crystal & system & theory & remark & result \\
\hline
Ag at the coherent interface of Cu(111) with two sheets of h-BN & substituting on the most compressed Cu site, one solute atom per 0.66 nm², matched at 1:1 surface cells, rotated by 0°, BN strained by 0.7% and 0.7% & r2SCAN+rVV10 & not checked against measurements; an idealized interface, with no sites tried inside the BN & segregation energy from a substitutional site in bulk Cu (negative if bound) 0.02 eV \\
ruthenium at the coincidence-lattice interface of copper (111) with the oxygen-terminated (0001) face of α-quartz SiO$_2$ & substitutional at the Cu site under greatest compression, 0.66 nm² per solute, 4:1 supercell matching, rotation 0°, in-plane strain in SiO$_2$ of 2.8% and 2.8% & r2SCAN & not checked against measurements; an idealized interface, with no sites tried inside the SiO2 & segregation energy from a substitutional site in bulk Cu (negative if bound) -0.10 eV \\
Ag solute at a Σ27 [1$\bar{1}$0](115) symmetric tilt GB in FCC Cu & A = 1.00 nm² per solute & RPBE & the same calculation in r2SCAN missed its lab check & segregation energy from a substitutional site in bulk Cu (negative if bound) (most stable site) -0.41 eV \\
zirconium at the commensurate interface between Cu(111) and the Ta-terminated (0001) surface of trigonal Ta$_2$N & one solute atom per 0.72 nm², with Ta$_2$N strained -1.2% and -1.2% to fit a 13:9 surface-cell match at 13.9° rotation & PBEsol & not checked against measurements; an idealized interface, with no sites tried inside the Ta2N & segregation energy from a substitutional site in bulk Cu (negative if bound) (most stable site) -0.33 eV \\
Au at the coincidence interface of Cu(111) with bcc Ta(110) & one solute atom per 0.78 nm², matched at 14:10 surface cells, rotated by 10.2°, Ta strained by 3.1% and -2.7% & r2SCAN & not checked against measurements; an idealized interface, with no sites tried inside the Ta & segregation energy from a substitutional site in bulk Cu (negative if bound) (most stable site) -0.38 eV \\
S at the Cu(001)/TiN(001) coincidence interface & one solute atom per 0.83 nm², with TiN strained 1.5% and 1.5% to fit a 13:9 surface-cell match at 33.7° rotation & r2SCAN & not checked against measurements; an idealized interface, with no sites tried inside the TiN & segregation energy from a substitutional site in bulk Cu (negative if bound) (most stable site) -1.49 eV \\
interfacial F in the Cu(111)/Si$_3$N$_4$(0001) coincidence interface (beta polymorph of Si$_3$N$_4$) & lowest-energy interstitial position, area per solute 0.50 nm², commensurate at 9:1 surface cells, twist angle of 0°, in-plane strains of -0.3% and -0.3% in Si$_3$N$_4$ & r2SCAN & not checked against measurements; an idealized interface, with no sites tried inside the Si3N4 & segregation energy from a substitutional site in bulk Cu (negative if bound) -2.37 eV \\
magnesium at the coincidence-lattice interface of copper (111) with the nitrogen-terminated (0001) face of WC-type TaN & solute replacing Cu, d = 0.8 Å from the interface plane, solute density 1/0.66 nm⁻², coincidence cell 4:3, twist 30°, ε(TaN) = -0.6%, -0.6% & r2SCAN & not checked against measurements; an idealized interface, with no sites tried inside the TaN & segregation energy from a substitutional site in bulk Cu (negative if bound) -1.16 eV \\
Zr at the coincidence interface of Cu(111) with Ru(0001) & one solute atom per 0.72 nm², matched at 13:12 surface cells, rotated by 16.1°, Ru strained by -2.7% and -2.7% & RPBE & not checked against measurements; an idealized interface, with no sites tried inside the Ru & segregation energy from a substitutional site in bulk Cu (negative if bound) (most stable site) -1.08 eV \\